Relaxed structures from a DFT study of an ordered monolayer of the phosphonic acid C11H23O3P (R-PO(OH)2 → RPO3H* + H*, R = undec-10-enyl, H* on a surface anion) on bare wurtzite ZnO(10-10)

They can include metastable forms, forms that only their symmetry keeps from distorting, and reference structures, such as a clean host or a free molecule. Many lattices were held, and may come from another functional. Learned potentials proposed many of the starting structures, and made any amorphous part.

A slab (22 C, 46 H, 46 O, 2 P and 40 Zn atoms), relaxed in rev-vdW-DF2 with the first 40 atoms held:
156
Lattice="3.2257 10.3924 0 -6.4513 5.1962 0 0 0 48" pbc="T T F"
O -1.615 1.972 1
O -4.84 7.168 1
O -1.615 7.168 1
O 1.611 7.168 1
O -1.615 12.364 1
Zn -4.844 5.359 1.344
Zn -1.618 5.359 1.344
Zn 1.607 5.359 1.344
Zn -1.618 10.555 1.344
Zn 1.607 10.555 1.344
Zn -0.001 2.578 1.815
Zn -3.227 7.774 1.815
Zn -0.001 7.774 1.815
Zn -3.227 12.97 1.815
Zn -0.001 12.97 1.815
O -3.231 4.541 1.964
O -0.005 4.541 1.964
O -3.231 9.737 1.964
O -0.005 9.737 1.964
O -3.231 14.933 1.964
O 0.003 1.941 3.765
O -3.223 7.137 3.765
O 0.003 7.137 3.765
O -3.223 12.333 3.765
O 0.003 12.333 3.765
Zn -3.227 5.179 3.878
Zn -0.001 5.179 3.878
Zn -3.227 10.376 3.878
Zn -0.001 10.376 3.878
Zn -3.227 15.572 3.878
Zn -1.61 2.556 4.675
Zn -4.836 7.752 4.675
Zn -1.61 7.752 4.675
Zn 1.616 7.752 4.675
Zn -1.61 12.948 4.675
O -4.839 4.53 4.758
O -1.613 4.53 4.758
O -4.839 9.726 4.758
O -1.613 9.726 4.758
O 1.612 9.726 4.758
O -1.612 1.952 6.582
Zn -1.647 5.171 6.646
O -4.8 7.135 6.601
O -1.642 7.148 6.594
O 1.582 7.135 6.585
Zn -4.843 10.349 6.644
Zn 1.622 10.364 6.646
O -1.612 12.348 6.613
Zn -4.815 5.151 6.668
Zn -1.619 10.354 6.651
Zn 0.02 2.538 7.537
Zn -3.265 12.937 7.543
O -0.022 4.526 7.568
Zn -0.032 7.759 7.566
O -3.24 9.721 7.59
O 0.013 9.746 7.586
Zn 0.024 12.963 7.563
O -3.225 14.92 7.597
O -3.215 4.558 7.689
Zn -3.215 7.726 7.664
O 0.022 1.915 9.403
Zn -0.066 5.202 9.398
O -0.09 7.158 9.441
Zn -6.366 5.141 9.488
Zn -3.171 10.338 9.477
Zn -0.084 10.307 9.485
O -3.306 12.334 9.466
O 0.038 12.3 9.469
Zn -3.268 5.179 9.636
O -3.192 7.158 9.6
Zn -1.627 13.023 10.133
O -4.88 9.703 10.337
O 1.615 9.661 10.432
O -1.637 9.809 10.445
Zn -1.573 2.442 10.456
O -1.587 4.435 10.472
O -4.854 4.477 10.487
Zn -4.861 7.686 10.494
Zn 1.526 7.664 10.489
Zn -1.603 7.893 10.635
H 1.526 5.008 11.207
H 1.652 10.174 11.288
H -1.345 4.72 11.444
O 1.251 6.515 12.03
O -1.284 1.376 12.097
O -5.282 7.337 12.327
O -1.066 7.509 12.474
O -0.671 5.013 12.784
P -0.059 6.429 12.902
P -0.1 1.699 13.06
H -2.908 14.977 13.354
H -0.573 3.744 13.649
H -4.066 5.862 14.024
H -4.024 11.016 13.991
O -0.536 2.809 14.088
C -6.178 5.44 14.054
C 0.536 6.664 14.596
H 0.835 7.724 14.692
C -4.832 5.603 14.776
C 1.737 5.732 14.848
H 2.663 10.46 14.754
H 1.397 4.681 14.854
H -1.181 13.868 14.886
H -2.288 4.751 15.164
H -2.025 10.679 15.234
H -0.29 6.487 15.305
C -4.366 4.365 15.546
H -4.89 6.465 15.466
C -2.934 4.565 16.044
H -2.856 9.328 16.006
C -2.617 10.403 16.129
C -3.917 11.212 16.122
H -2.36 2.49 16.236
H -3.677 12.291 16.179
H -0.332 4 16.376
H -5.045 4.156 16.396
H 0.147 10.174 16.433
H -2.891 5.489 16.652
C -2.344 3.411 16.852
H -4.521 10.977 17.019
H -0.652 8.749 17.111
H -4.674 8.253 17.204
H -0.277 1.64 17.314
C -0.905 3.71 17.276
C -0.439 9.819 17.306
C -1.757 10.59 17.377
H -1.549 11.666 17.527
H -2.972 3.214 17.741
H 2.304 9.354 17.688
C -0.181 2.544 17.949
H -0.897 4.587 17.952
H -2.423 7.351 17.976
C -5.149 8.033 18.179
H -4.583 5.955 18.279
H 1.363 8.011 18.348
H -2.323 10.256 18.269
C 1.661 9.06 18.54
C 0.408 9.936 18.573
H 0.695 10.993 18.729
H -5.038 8.951 18.787
H -0.669 2.299 18.912
C -4.392 6.883 18.857
C -2.915 7.122 18.932
H -0.21 9.651 19.447
H -3.148 12.272 19.685
C 2.481 9.117 19.838
H -4.796 6.709 19.87
C -2.851 13.316 19.857
C -2.174 7.088 20.043
H -1.098 7.273 20.019
H 2.875 10.136 19.997
H -0.803 12.802 20.054
C -1.558 13.591 20.053
H -4.433 4.219 20.228
H 1.798 8.907 20.685
H -2.618 6.873 21.019
